H6Rb2Zr [Ama2] was studied in r²SCAN, where its formation energy equals -0.38 eV/atom.
LaOPPt [P4/nmm] was studied in r²SCAN, where its formation energy equals -2.10 eV/atom.
Ge3La2Ni2 [Cmcm] was studied in r²SCAN, where its formation energy equals -0.68 eV/atom.
Within r²SCAN+rVV10, C9H6O7Sr [P-1] is found to have a formation energy of -0.92 eV/atom.
Within r²SCAN, AgCs5F [C2/c] is found to have a formation energy of -0.75 eV/atom.
AsC2Hf4 [Cmcm] was studied in r²SCAN, where its formation energy equals -1.00 eV/atom.
O4PoSe [Ima2] was studied in r²SCAN, where its formation energy equals -0.96 eV/atom.
Within r²SCAN+rVV10, Br2RbTl [P4/mmm] is found to have a formation energy of -1.47 eV/atom.
Within r²SCAN+rVV10, AlAu2CuTe4 [I-42m] is found to have a formation energy of -0.15 eV/atom.
Within r²SCAN, Ag5Ga3 [Pmm2] is found to have a formation energy of 0.04 eV/atom.
Within r²SCAN, SrIrCuSi2 [I-4m2] is found to have a formation energy of -0.58 eV/atom.
Within r²SCAN, Ca5Sn3 [I4/mcm] is found to have a formation energy of -0.76 eV/atom.
Within r²SCAN+rVV10, CaI8K6 [Fm-3m] is found to have a formation energy of -1.72 eV/atom.
C17H16Cl2N2 [P-1] was studied in r²SCAN+rVV10, where its formation energy equals -0.03 eV/atom.
Within r²SCAN, Sr2Ir3ZnGe4 [P-4m2] is found to have a formation energy of -0.54 eV/atom.
Within r²SCAN, BiO3Ra [C2/m] is found to have a formation energy of -1.94 eV/atom.